First-principles data

At the LDA + Kubo-Greenwood on PBEsol geometries level, antisite disorder in Ni2Si (space group Pnma) (long-range order parameter 0.91, where 1 is ordered and 0 random, atoms at rest, averaged over directions) (remark: not checked against measurements) shows a ρ0 of 60.9 μΩ cm.
According to LDA + Kubo-Greenwood on PBEsol geometries, randomly placed Re atoms on Al sites in Al6Re (space group Cmcm) (6.1 per 100 lattice sites, or 7% of the Al sites, atoms at rest, averaged over directions) (remark: not checked against measurements; the perfect host distorts too; many defects may have changed form on relaxing) has a ρ0 of 255 μΩ cm and a specific residual resistivity of the defects ρ0/c of 42 μΩ cm per % of sites.
At the PBEsol + Kubo-Greenwood level, O atoms randomly occupying interstitial sites in Ru (space group P63/mmc) (concentration of 12.0 per 100 host sites, no thermal vibrations, isotropic average) (remark: not checked against measurements) shows a ρ0 of 77.0 μΩ cm and a specific residual resistivity of the defects ρ0/c of 6.4 μΩ cm per % of sites.
According to r2SCAN + Kubo-Greenwood on PBEsol geometries, randomly placed Cu atoms on Al sites in IrAl (space group Pm-3m) (11.8 per 100 lattice sites, or 24% of the Al sites, atoms at rest, averaged over directions) (remark: not checked against measurements; spin-orbit coupling, which is left out, would probably raise it) has a ρ0 of 46.2 μΩ cm and a specific residual resistivity of the defects ρ0/c of 3.9 μΩ cm per % of sites.
According to PBEsol + Kubo-Greenwood, random substitution of cobalt by silicon in CoSi2 (space group Fm-3m) (36% of Co sites, equivalent to 12.1 per 100 total lattice sites, no thermal vibrations, isotropic average) (remark: not checked against measurements; a cell changed shape, which a film might not allow) has a ρ0 of 132 μΩ cm and a specific residual resistivity of the defects ρ0/c of 11 μΩ cm per % of sites.
At the r2SCAN + Kubo-Greenwood on PBEsol geometries level, randomly placed Al atoms on Ta sites in TaN (space group Fm-3m) (5.8 per 100 lattice sites, or 12% of the Ta sites, atoms at rest, averaged over directions) (remark: not checked against measurements; may be somewhat high, as the method gives the perfect crystal a resistivity too; the perfect host distorts too; part may come from the host's own distortion) shows a ρ0 of 81.7 μΩ cm and a specific residual resistivity of the defects ρ0/c of 14 μΩ cm per % of sites.
At the LDA + Kubo-Greenwood on PBEsol geometries level, randomly placed Si atoms on Mo sites in Mo (space group Im-3m) (12.0 per 100 lattice sites, atoms at rest, averaged over directions) (remark: not checked against measurements) shows a ρ0 of 86.1 μΩ cm and a specific residual resistivity of the defects ρ0/c of 7.2 μΩ cm per % of sites.
According to r2SCAN + Kubo-Greenwood on PBEsol geometries, O atoms randomly occupying interstitial sites in NiSi2 (space group Fm-3m) (concentration of 5.8 per 100 host sites, no thermal vibrations, isotropic average) (remark: not checked against measurements; not fully relaxed) has a ρ0 of 138 μΩ cm and a specific residual resistivity of the defects ρ0/c of 24 μΩ cm per % of sites.
At the r2SCAN + Kubo-Greenwood on PBEsol geometries level, randomly placed Ca vacancies in Al2Ca (space group Fd-3m) (5.9 per 100 lattice sites, or 18% of the Ca sites, atoms at rest, averaged over directions) (remark: not checked against measurements) shows a ρ0 of 21.9 μΩ cm and a specific residual resistivity of the defects ρ0/c of 3.7 μΩ cm per % of sites.
At the PBEsol + Kubo-Greenwood level, random substitution of tantalum by aluminum in Ta2N (space group P-3m1) (18% of Ta sites, equivalent to 12.1 per 100 total lattice sites, no thermal vibrations, isotropic average) (remark: not checked against measurements) shows a ρ0 of 99.3 μΩ cm and a specific residual resistivity of the defects ρ0/c of 8.2 μΩ cm per % of sites.
At the LDA + Kubo-Greenwood on PBEsol geometries level, Ti lattice sites left vacant at random in Ti3Al (space group P63/mmc) (8% of Ti sites, equivalent to 6.2 per 100 total lattice sites, no thermal vibrations, isotropic average) (remark: not checked against measurements; unreliable and perhaps mostly an artifact, as the method gives even the perfect crystal a sizable resistivity; the host has few or slow carriers, so it may be off severalfold) shows a ρ0 of 176 μΩ cm and a specific residual resistivity of the defects ρ0/c of 28 μΩ cm per % of sites.
At the r2SCAN + Kubo-Greenwood on PBEsol geometries level, randomly placed Al atoms on Ru sites in Ru2Al3 (space group I4/mmm) (12.0 per 100 lattice sites, or 30% of the Ru sites, atoms at rest, averaged over directions) (remark: not checked against measurements; the true value may be far higher, owing to localization) shows a ρ0 of 354 μΩ cm and a specific residual resistivity of the defects ρ0/c of 30 μΩ cm per % of sites.
At the r2SCAN + Kubo-Greenwood on PBEsol geometries level, randomly placed Cl atoms on Rh sites in RhAl (space group Pm-3m) (2.8 per 100 lattice sites, or 6% of the Rh sites, atoms at rest, averaged over directions) (remark: not checked against measurements; many defects may have changed form on relaxing) shows a ρ0 of 146 μΩ cm and a specific residual resistivity of the defects ρ0/c of 52 μΩ cm per % of sites.
At the LDA + Kubo-Greenwood on PBEsol geometries level, Mo lattice sites left vacant at random in MoSi2 (space group I4/mmm) (10% of Mo sites, equivalent to 3.2 per 100 total lattice sites, no thermal vibrations, isotropic average) (remark: not checked against measurements; over 15% unsure, as the sampled cells differ; the extrapolation to zero broadening is over 20% unsure; the cells have too few levels near the Fermi level for a sure extrapolation; the true value may be far higher, owing to localization; the host has few or slow carriers, so it may be off severalfold) shows a ρ0 of 686 μΩ cm and a specific residual resistivity of the defects ρ0/c of 220 μΩ cm per % of sites.
At the r2SCAN + Kubo-Greenwood on PBEsol geometries level, randomly placed interstitial C atoms in Al3Sc (space group Pm-3m) (2.9 per 100 lattice sites, atoms at rest, averaged over directions) (remark: not checked against measurements) shows a ρ0 of 30.8 μΩ cm and a specific residual resistivity of the defects ρ0/c of 11 μΩ cm per % of sites.
According to PBEsol + Kubo-Greenwood, chemical (antisite) disorder in AuAl (space group P21/m) (chemical long-range order 0.76 on a scale from 0 for random to 1 for ordered, stationary atoms, mean over directions) (remark: not checked against measurements; the perfect host distorts too; a cell changed shape, which a film might not allow) has a ρ0 of 54.1 μΩ cm.